Computed values

An As(i) center in zircon (ZrSiO4) was studied in r2SCAN, where its arsenic Bader net charge at a total defect charge of +5 equals 2.84 e, its arsenic Bader net charge at a total defect charge of +1 equals 0.57 e, its arsenic Bader net charge at a total defect charge of -1 equals -0.48 e and its arsenic Bader net charge at a total defect charge of -3 equals -1.42 e.